First-principles data

[HISS] interstitial H near the interface of amorphous Al2O3 on ZnO(11-20), 2.3 Å into the ZnO from interface 1, bonded to 1 O at charge +1, bonded to 2 Zn at charge -1 (remark: one site in one model; one charge is only metastable; the same calculation in HSE06 missed its lab check): E(+1/0) − E_V, with E_V of ZnO = 5.97 eV, E(+1/-1) − E_V, with E_V of ZnO = 3.99 eV